Calculated properties

Within r2SCAN with HSE06 band edges, interstitial oxygen (O_i) in ordered In0.125Al0.875N (Cm) (atomically ordered alloy) (remark: a lower state may be missing; the host's gap may be too narrow) is found to have a (+1/0) charge transition level above the VBM of 1.36 eV, a (+1/0) charge transition level below the CBM of 3.17 eV, a (0/-2) charge transition level above the VBM of 2.94 eV and a (0/-2) charge transition level below the CBM of 1.60 eV.

Within DD-RSH-CAM, scandium incorporated on the calcium sublattice (ScCa) in CaF2 (Fm-3m) (remark: less sure for a partly filled d or f shell; the host's gap may be too wide; this method missed its lab check) is found to have a (+1/0) charge transition level above the VBM of 10.41 eV, a (+1/0) charge transition level below the CBM of 2.93 eV, a (0/-2) charge transition level above the VBM of 12.38 eV, a (0/-2) charge transition level below the CBM of 0.97 eV, a (-2/-3) charge transition level above the VBM of 12.81 eV and a (-2/-3) charge transition level below the CBM of 0.53 eV.

Cl_i (within the layer) in free-standing single-layer BiOCl was studied in dielectric-dependent range-separated hybrid r2SCAN (remark: the defect holds the carrier little better than the perfect sheet does; the same atoms are lower as another defect; a charge is only barely stable; such values missed their lab check), where its (+2/+1) charge transition level above the VBM equals 0.60 eV, its (+2/+1) charge transition level below the CBM equals 4.33 eV and its vacuum-aligned ε(+2/+1) equals -8.21 eV.

Within DD-r2SCAN, a vacancy on the oxygen sublattice (VO) in HfO2 (Pca2_1) (O site in a shell of 4 Hf, mean radius 2.18 Å, charge states 0 and -1 with net moments of 0 μB and 1 μB respectively) is found to have a (0/-1) charge transition level above the VBM of 5.76 eV and a (0/-1) charge transition level below the CBM of 1.11 eV.

Within r2SCAN+rVV10 with HSE06 band edges, zinc incorporated on the molybdenum sublattice (ZnMo) in 2H-MoSe2 is found to have a (-1/-2) charge transition level above the VBM of 1.05 eV and a (-1/-2) charge transition level below the CBM of 0.34 eV.

Within DFT-HSE06, As on Ba's site in rhombohedral BaTiO3 (R3m) (remark: the host's gap is unsure) is found to have a (+3/+1) charge transition level above the VBM of 0.62 eV and a (+3/+1) charge transition level below the CBM of 3.67 eV.

Within DFT-r2SCAN, Ni on C's site in C (Fd-3m) (net spin 0 μB at charge +2 and 1 μB at charge +1) (remark: this method missed its lab check) is found to have a (+2/+1) charge transition level above the VBM of 0.04 eV and a (+2/+1) charge transition level below the CBM of 4.32 eV.

Within DFT-r2SCAN, the carbon-vacancy pair (CN–VB) in c-BN (charge-state-specific ground-state geometry) (remark: not checked against measurements) is found to have a (0/-1) charge transition level above the VBM of 1.53 eV, a d(E_T − E_V)/dp, 0/-1 level of 1 meV/GPa and a d(E_C − E_T)/dp, 0/-1 level of 3 meV/GPa.